Calculations on WAgGa2 (P4/mmm) with r2SCAN yield a D(E) averaged from about 0.2 eV below to about 0.2 eV above E_F of 0.369 states/eV per atom, an orientationally averaged unscreened plasma frequency of 6.231 eV, an intraband plasma energy for polarisation parallel to the basal plane of 6.477 eV, a bare c-axis plasma frequency ω_p,c of 5.706 eV, a mean ρ_0 × λ over crystal directions of 10.22 10⁻¹⁶ Ω m² and a resistivity–mean free path product in the basal plane of 9.204 10⁻¹⁶ Ω m².
Calculations on HfVGa (Imma) with r2SCAN yield a D(E) averaged from about 0.2 eV below to about 0.2 eV above E_F of 0.922 states/eV per atom, an orientationally averaged unscreened plasma frequency of 3.161 eV and a mean ρ_0 × λ over crystal directions of 13.47 10⁻¹⁶ Ω m².
With WC, we obtain for cubic Zr₃As (Pm3̄n) a D(E) averaged from about 0.2 eV below to about 0.2 eV above E_F of 1.346 states/eV per atom.
With LDA, we obtain for Zr5Ru3 (P4/mmm) a D(E) averaged from about 0.2 eV below to about 0.2 eV above E_F of 0.692 states/eV per atom.
Calculations on orthorhombic MnCo (Pmma) (ε_biax = +0.5% in the (001) plane) with r2SCAN yield a D(E) averaged from about 0.2 eV below to about 0.2 eV above E_F of 0.853 states/eV per atom, a Fermi-surface average of v_F of 3.076 10⁵ m/s, a total energy per atom referenced to zero strain of 1.090 meV per atom and a ⟨σ_∥⟩ (tension positive) of 3.214 GPa.
With r2SCAN, we obtain for La2AlSi2 (Immm) (on the lattice of La2InSi2) a D(E) averaged from about 0.2 eV below to about 0.2 eV above E_F of 0.661 states/eV per atom, an orientationally averaged unscreened plasma frequency of 3.373 eV and a mean ρ_0 × λ over crystal directions of 18.71 10⁻¹⁶ Ω m².
With PBEsol, we obtain for Cd2ScPd2 (C2/m) a D(E) averaged from about 0.2 eV below to about 0.2 eV above E_F of 0.463 states/eV per atom.
Calculations on FeCr2S4 (C2/m) (at 12 GPa) with LDA yield a D(E) averaged from about 0.2 eV below to about 0.2 eV above E_F of 0.534 states/eV per atom.
Calculations on trigonal TiVCSi (P3̄m1) with rSCAN yield a D(E) averaged from about 0.2 eV below to about 0.2 eV above E_F of 0.409 states/eV per atom.
With PBEsol, we obtain for tetragonal Cu₅AgSi (P4/mmm) a D(E) averaged from about 0.2 eV below to about 0.2 eV above E_F of 0.341 states/eV per atom.
Calculations on orthorhombic Cd₃Cu (Pmm2) (fixed Ag₃Cu cell) with HSE06 yield a D(E) averaged from about 0.2 eV below to about 0.2 eV above E_F of 0.209 states/eV per atom.
With r2SCAN+rVV10, we obtain for rhombohedral Sc₂InC (R3m) a D(E) averaged from about 0.2 eV below to about 0.2 eV above E_F of 0.411 states/eV per atom and a Fermi-surface average of v_F of 3.855 10⁵ m/s.
Calculations on MnTe2 (P63/mmc) with LDA (remark: not the ground state) yield a D(E) averaged from about 0.2 eV below to about 0.2 eV above E_F of 0.884 states/eV per atom, a spin polarisation near the Fermi level of -25.99 %, a maximum site-projected spin moment of 3.166 μ_B, a modulus of rigidity (Hill average) of 19.88 GPa, a VRH-averaged elastic modulus E of 50.43 GPa and a single-crystal elastic constant C11 of 77.09 GPa. As measured, MnTe2 (pyrite, Pa-3) has an ordered moment of 5 μB (for Mn).
With HSE06, we obtain for WMoRu3Ag3 (Amm2) a D(E) averaged from about 0.2 eV below to about 0.2 eV above E_F of 0.367 states/eV per atom.
Calculations on L12 AlCu₃ (under an applied pressure of 3 GPa) with LDA (VWN) yield a D(E) averaged from about 0.2 eV below to about 0.2 eV above E_F of 0.295 states/eV per atom and a Fermi-surface average of v_F of 10.85 10⁵ m/s.
With vdW-DF-cx, we obtain for TiNbAu (P-3m1) a D(E) averaged from about 0.2 eV below to about 0.2 eV above E_F of 0.748 states/eV per atom.
With r2SCAN, we obtain for cubic Mo₃Rh (Fm3̄m) a D(E) averaged from about 0.2 eV below to about 0.2 eV above E_F of 1.827 states/eV per atom, a Fermi-surface average of v_F of 2.568 10⁵ m/s, an orientationally averaged unscreened plasma frequency of 5.696 eV and a mean ρ_0 × λ over crystal directions of 5.223 10⁻¹⁶ Ω m².
With HSE06, we obtain for FePd2Cu (P4/mmm) (+1.5% uniaxial strain along [001], other dimensions held) (remark: doubtful: the cells may be in different spin or electronic states, so their differences needn't come from the stated change) a D(E) averaged from about 0.2 eV below to about 0.2 eV above E_F of 0.267 states/eV per atom, a spin polarisation near the Fermi level of -22.90 %, a maximum site-projected spin moment of 3.562 μ_B and a uniaxial stress (tension positive) of 2.312 GPa.
With HSE06, we obtain for monoclinic TiTaAl₆ (C2/m) a D(E) averaged from about 0.2 eV below to about 0.2 eV above E_F of 0.253 states/eV per atom.
Calculations on ZrAgAu4 (F-43m) with HSE06 yield a D(E) averaged from about 0.2 eV below to about 0.2 eV above E_F of 0.518 states/eV per atom.
With HSE06, we obtain for D019 WCo3 (P63/mmc) a D(E) averaged from about 0.2 eV below to about 0.2 eV above E_F of 0.248 states/eV per atom, a spin polarisation near the Fermi level of -18.77 % and a maximum site-projected spin moment of 1.180 μ_B.
Calculations on VPd2Au (P4/mmm) with HISS+SOC yield a D(E) averaged from about 0.2 eV below to about 0.2 eV above E_F of 0.432 states/eV per atom, a Fermi-surface average of v_F of 6.410 10⁵ m/s, a single-crystal elastic constant C11 of 288.4 GPa, a single-crystal elastic constant C12 of 80.66 GPa, a single-crystal elastic constant C13 of 124.7 GPa and a single-crystal elastic constant C33 of 238.9 GPa.
With r2SCAN, we obtain for rhombohedral YTiP₂ (R3̄m) a D(E) averaged from about 0.2 eV below to about 0.2 eV above E_F of 0.538 states/eV per atom, a Fermi-surface average of v_F of 4.229 10⁵ m/s, an orientationally averaged unscreened plasma frequency of 4.225 eV, an intraband plasma energy for polarisation parallel to the basal plane of 4.125 eV, a bare c-axis plasma frequency ω_p,c of 4.420 eV and a mean ρ_0 × λ over crystal directions of 13.88 10⁻¹⁶ Ω m².
Calculations on Ru3PtAl4 (Pmmm) (on the lattice of Ru3NiAl4) with OFR2 yield a D(E) averaged from about 0.2 eV below to about 0.2 eV above E_F of 0.508 states/eV per atom.